Calculated properties

With r²SCAN+rVV10, we obtain for isolated Cu atom on substrate-free 1H-MoS2 single layer with a through-thickness S divacancy, one S atom missing from each face at the same lateral site (at its adsorption site) an electrons lost by Cu according to Bader charge analysis of 0.15 e, a Hirshfeld spin moment of Cu of 0.06 μB, a net spin moment of 1 μB and a nearest-neighbour Cu–Mo distance of 2.58 angstrom.
With HSE06 on r²SCAN geometries, we obtain for an interstitial Mo in organosilicate glass (SiCOH) where methyl groups number one-third of the Si atoms (total cell charge 0, mean over cells of the lowest-energy site) (remark: not checked against measurements; the glass is a bond-switching model) a formation energy with μ_Mo set to the energy of an isolated Mo atom of -0.49 eV.